Simulation summary

[r2SCAN+rVV10] C17H12N2O in P-1: mean Bader basin volume (C) = 10.3 Å³, mean Bader basin volume (H) = 6.4 Å³, mean Bader basin volume (O) = 13.8 Å³, mean Bader basin volume (N) = 22.1 Å³
[r²SCAN] Fr2ZrTe3O12 in R-3m: mean Bader basin volume (Fr) = 37.6 Å³, mean Bader basin volume (Zr) = 10.0 Å³, mean Bader basin volume (Te) = 8.4 Å³, mean Bader basin volume (O) = 14.2 Å³
[r²SCAN] Sc3Ag2Zn in P4/mmm: mean Bader basin volume (Sc) = 12.2 Å³, mean Bader basin volume (Ag) = 27.6 Å³, mean Bader basin volume (Zn) = 24.9 Å³
[r²SCAN] Ag2CuInF6 in P21/c: mean Bader basin volume (Ag) = 18.9 Å³, mean Bader basin volume (Cu) = 11.1 Å³, mean Bader basin volume (In) = 11.2 Å³, mean Bader basin volume (F) = 12.9 Å³
[r2SCAN+rVV10] KLiThSe3 in Cmcm: mean Bader basin volume (K) = 22.2 Å³, mean Bader basin volume (Li) = 3.5 Å³, mean Bader basin volume (Th) = 22.1 Å³, mean Bader basin volume (Se) = 40.2 Å³
[r2SCAN+rVV10] KSnVSe4 in Pm: mean Bader basin volume (K) = 22.1 Å³, mean Bader basin volume (Sn) = 16.6 Å³, mean Bader basin volume (V) = 10.8 Å³, mean Bader basin volume (Se) = 33.8 Å³
[r2SCAN+rVV10] Ba2TeSe4 in P21/m: mean Bader basin volume (Ba) = 27.5 Å³, mean Bader basin volume (Te) = 27.4 Å³, mean Bader basin volume (Se) = 35.2 Å³
[r²SCAN] Y4CoGa in C2/c: mean Bader basin volume (Y) = 22.0 Å³, mean Bader basin volume (Co) = 29.2 Å³, mean Bader basin volume (Ga) = 39.3 Å³
[r²SCAN] Ag2AuZnGa in P21/m: mean Bader basin volume (Ag) = 17.1 Å³, mean Bader basin volume (Au) = 20.4 Å³, mean Bader basin volume (Zn) = 13.1 Å³, mean Bader basin volume (Ga) = 14.4 Å³
[r2SCAN+U] Ba3NiIr2O9 in P63/mmc: mean Bader basin volume (Ba) = 21.8 Å³, mean Bader basin volume (Ni) = 8.5 Å³, mean Bader basin volume (Ir) = 11.0 Å³, mean Bader basin volume (O) = 12.1 Å³
[r²SCAN] Sr2MnRh4As3 in P-4m2: mean Bader basin volume (Sr) = 17.1 Å³, mean Bader basin volume (Mn) = 13.0 Å³, mean Bader basin volume (Rh) = 20.0 Å³, mean Bader basin volume (As) = 19.2 Å³
[r2SCAN+rVV10] KSr2YI8 in P2/m: mean Bader basin volume (K) = 22.1 Å³, mean Bader basin volume (Sr) = 20.9 Å³, mean Bader basin volume (Y) = 16.1 Å³, mean Bader basin volume (I) = 56.1 Å³
[r²SCAN] Ca3La2Pd4 in P21/c: mean Bader basin volume (Ca) = 14.6 Å³, mean Bader basin volume (La) = 25.1 Å³, mean Bader basin volume (Pd) = 33.1 Å³
[r²SCAN] barium diuranate in I41/amd: mean Bader basin volume (Ba) = 24.9 Å³, mean Bader basin volume (U) = 14.5 Å³, mean Bader basin volume (O) = 14.3 Å³
[r²SCAN] FeCuSb6 in C2/m: mean Bader basin volume (Fe) = 13.5 Å³, mean Bader basin volume (Cu) = 14.9 Å³, mean Bader basin volume (Sb) = 27.8 Å³
[r²SCAN] K8Pd3H8 in C2/m: mean Bader basin volume (K) = 24.1 Å³, mean Bader basin volume (Pd) = 37.0 Å³, mean Bader basin volume (H) = 13.8 Å³
[r²SCAN] SrAg2VS4 in I222: mean Bader basin volume (Ag) = 20.2 Å³, mean Bader basin volume (Sr) = 19.4 Å³, mean Bader basin volume (V) = 10.3 Å³, mean Bader basin volume (S) = 26.8 Å³
[r2SCAN+rVV10] La6GeP2S3 in C2/m: mean Bader basin volume (La) = 22.8 Å³, mean Bader basin volume (Ge) = 34.4 Å³, mean Bader basin volume (P) = 32.1 Å³, mean Bader basin volume (S) = 29.8 Å³
[r2SCAN+rVV10] CsNaThCl6 in P-31c: mean Bader basin volume (Cs) = 39.6 Å³, mean Bader basin volume (Na) = 9.1 Å³, mean Bader basin volume (Th) = 20.2 Å³, mean Bader basin volume (Cl) = 37.0 Å³
[r²SCAN] Sc2Au2Zn in P4/mbm: mean Bader basin volume (Sc) = 11.1 Å³, mean Bader basin volume (Au) = 27.3 Å³, mean Bader basin volume (Zn) = 20.2 Å³
[r²SCAN] Zr8NbBi2 in C2/m: mean Bader basin volume (Zr) = 20.6 Å³, mean Bader basin volume (Nb) = 24.1 Å³, mean Bader basin volume (Bi) = 31.5 Å³
[r2SCAN+U] Ba2Cu5F14 in C2/c: mean Bader basin volume (Ba) = 23.2 Å³, mean Bader basin volume (Cu) = 9.1 Å³, mean Bader basin volume (F) = 13.2 Å³
[r²SCAN] anti-ThCr2Si2-type Er2BiO2: mean Bader basin volume (Er) = 14.7 Å³, mean Bader basin volume (Bi) = 42.9 Å³, mean Bader basin volume (O) = 12.6 Å³
[r2SCAN+rVV10] C12H9F6N4P in P21: mean Bader basin volume (C) = 10.1 Å³, mean Bader basin volume (H) = 5.5 Å³, mean Bader basin volume (P) = 2.1 Å³, mean Bader basin volume (N) = 17.1 Å³, mean Bader basin volume (F) = 14.2 Å³
[r²SCAN] Sc4OsHg3 in P4/mmm: mean Bader basin volume (Sc) = 11.4 Å³, mean Bader basin volume (Os) = 26.8 Å³, mean Bader basin volume (Hg) = 29.3 Å³
[r2SCAN+rVV10] Y3MnTe in P21/m: mean Bader basin volume (Y) = 22.0 Å³, mean Bader basin volume (Mn) = 29.9 Å³, mean Bader basin volume (Te) = 39.6 Å³
[r2SCAN+rVV10] AgSn4Te5 in I4/mmm: mean Bader basin volume (Ag) = 22.0 Å³, mean Bader basin volume (Sn) = 24.7 Å³, mean Bader basin volume (Te) = 35.7 Å³
[r2SCAN+rVV10] TlAsTe2 in R3m: mean Bader basin volume (Tl) = 31.6 Å³, mean Bader basin volume (As) = 20.2 Å³, mean Bader basin volume (Te) = 34.9 Å³
[r²SCAN] Ca2AgIn in Fm-3m: mean Bader basin volume (Ca) = 15.3 Å³, mean Bader basin volume (Ag) = 35.0 Å³, mean Bader basin volume (In) = 41.4 Å³
[r²SCAN] Ba2MgO3 in C2/c: mean Bader basin volume (Ba) = 24.3 Å³, mean Bader basin volume (Mg) = 5.0 Å³, mean Bader basin volume (O) = 17.5 Å³
[r²SCAN] Sc3IrGe2 in Pnma: mean Bader basin volume (Sc) = 11.9 Å³, mean Bader basin volume (Ir) = 25.6 Å³, mean Bader basin volume (Ge) = 27.5 Å³
[r²SCAN] Pd8Sb in I4/mmm: mean Bader basin volume (Pd) = 15.3 Å³, mean Bader basin volume (Sb) = 16.3 Å³